With optB88-vdW//r2SCAN+rVV10, we obtain for HfCl4 adsorbed on a full inhibitor layer of CF3COOH (bound by CF3COOH → C2O2F3* + ½ H2; 6.3 per nm²) on clean Ru(0001) surface (1.57 nm² supercell) (remark: not checked against measurements) an energy of molecular adsorption, with negative values meaning bound of -0.45 eV.
With r2SCAN+rVV10, we obtain for MoCl5 adsorbed on a full inhibitor layer of trimethoxy(propyl)silane (bound by Si(nPr)(OMe)3 + H* → SiC5H13O2* + CH4O; 2.8 per nm²), less one molecule per cell, on a-SiO2 with an OH site density of 4.1 sites/nm² (1.45 nm² supercell) (remark: not checked against measurements; one patch of a glass that a learned potential made; the slab has a lower form) an energy of molecular adsorption, with negative values meaning bound of -1.16 eV.
Calculations on RuO4 adsorbed on a full inhibitor layer of CF3COOH (bound by CF3COOH + NH2* → C2O2F3* + NH3; 3.4 per nm²), less one molecule per cell, on NH2/NH-terminated amorphous Si3N4 (4.3 NH2/nm², 4.3 NH/nm²) (1.16 nm² supercell) with HSE06-D3(BJ)//r2SCAN+rVV10 (remark: not checked against measurements; one patch of a glass that a learned potential made; the slab has a lower form) yield an energy of molecular adsorption, with negative values meaning bound of -0.60 eV.
With optB88-vdW//r2SCAN+rVV10, we obtain for MoO2Cl2 adsorbed on a full inhibitor layer of 3-hexyne (bound by hexyne → C6H9* + ½ H2; 2.7 per nm²), less one molecule per cell, on clean Cu(111) surface (1.48 nm² supercell) (remark: not checked against measurements) an energy of molecular adsorption, with negative values meaning bound of -1.34 eV.
With optB88-vdW//r2SCAN+rVV10, we obtain for butanethiol adsorbed on chlorinated monoclinic HfO2(-111), with 2.3 terminal Cl and 6.9 bridging Cl per nm² (1.31 nm² cell) (remark: not checked against measurements; includes the strain of a crowded layer) an energy of molecular adsorption, with negative values meaning bound of -0.64 eV.
Calculations on RuO4 adsorbed on a full inhibitor layer of butylphosphonic acid (bound by BuPO3H2 → PC4H10O3* + ½ H2; 5.6 per nm²) on TiN(100) (clean surface) (1.78 nm² supercell) with r2SCAN+rVV10 (remark: not checked against measurements; the adsorbed precursor is ionized, so this holds only at about one per cell) yield an energy of molecular adsorption, with negative values meaning bound of -0.85 eV.
Calculations on HfCl4 adsorbed on a full inhibitor layer of benzenethiol (bound by PhSH → C6H5* + S* + ½ H2; 2.0 per nm²) on clean W(110) surface (1.48 nm² supercell) with r2SCAN+rVV10 (remark: not checked against measurements) yield an energy of molecular adsorption, with negative values meaning bound of -1.31 eV.
With r2SCAN+rVV10, we obtain for ethanol adsorbed on hydroxylated monoclinic ZrO2(-111) with 4.5 bridging OH nm⁻² (1.33 nm² supercell) (remark: not checked against measurements; includes a rearrangement of the surface) an energy of molecular adsorption, with negative values meaning bound of -1.38 eV.
Calculations on H2 adsorbed on a full inhibitor layer of acetylacetone (enol) (bound by Hacac + OH* → C5H7O2* + H2O; 3.1 per nm²) on amorphous Ta2O5 with 4.7 OH per nm² (1.27 nm² cell) with rev-vdW-DF2//r2SCAN+rVV10 (remark: r2SCAN+rVV10 missed its lab check on layers' densities and losses; one patch of a glass that a learned potential made; the slab has a lower form) yield an energy of molecular adsorption, with negative values meaning bound of -0.10 eV.
With ωB97M-V//r2SCAN+rVV10, we obtain for tetrakis(ethylmethylamido)hafnium adsorbed on amorphous Si2N2O substrate exposing 1.7 NH2, 3.4 OH and 3.4 NH sites per square nanometer (1.18 nm² supercell) (remark: not checked against measurements; crowded by its periodic images; one patch of a glass that a learned potential made; the slab has a lower form) an energy of molecular adsorption, with negative values meaning bound of -1.41 eV.
With rev-vdW-DF2//r2SCAN+rVV10, we obtain for dichlorobis(cyclopentadienyl)hafnium adsorbed on a-Al2O3 with an OH site density of 7.2 sites/nm² (1.11 nm² supercell) (remark: not checked against measurements; one patch of a glass that a learned potential made; the slab has a lower form) an energy of molecular adsorption, with negative values meaning bound of -1.19 eV.
With r2SCAN+rVV10, we obtain for MoO2Cl2 adsorbed on a full inhibitor layer of phenol (bound by phenol → C6H5O* + ½ H2; 2.6 per nm²) on clean Mo(110) surface (1.54 nm² supercell) (remark: not checked against measurements) an energy of molecular adsorption, with negative values meaning bound of -1.08 eV.
With optB88-vdW//r2SCAN+rVV10, we obtain for bis(acetylacetonato)dioxomolybdenum adsorbed on AlN(0001) with three NH2 and one NH3 per four surface Al atoms (1.00 nm² supercell) (remark: not checked against measurements; crowded by its periodic images; the polar slab has an unscreened field) an energy of molecular adsorption, with negative values meaning bound of -1.22 eV.
Calculations on HfI4 adsorbed on amorphous MoO3 with 4.1 OH per nm² (a model of molybdenum's native oxide) (1.46 nm² cell) with optB88-vdW//r2SCAN+rVV10 (remark: not checked against measurements; includes a rearrangement of the surface; one patch of a glass that a learned potential made) yield an energy of molecular adsorption, with negative values meaning bound of -1.52 eV.
Calculations on butylphosphonic acid adsorbed on a-TiO2 with an OH site density of 4.1 sites/nm² (1.46 nm² supercell) with r2SCAN+rVV10 (remark: not checked against measurements; one patch of a glass that a learned potential made) yield an energy of molecular adsorption, with negative values meaning bound of -2.20 eV.
With ωB97M-V//r2SCAN+rVV10, we obtain for (tert-butyl)phosphine adsorbed on 2×1-reconstructed Si(100) with both atoms of each dimer terminated by one Cl apiece (1.18 nm² supercell) (remark: not checked against measurements) an energy of molecular adsorption, with negative values meaning bound of -0.33 eV.
With HSE06-D3(BJ)//r2SCAN+rVV10, we obtain for Mo(CO)6 adsorbed on model native oxide of W: a-WO3, 4.1 OH nm⁻² (1.46 nm² supercell) (remark: not checked against measurements; one patch of a glass that a learned potential made) an energy of molecular adsorption, with negative values meaning bound of -0.79 eV.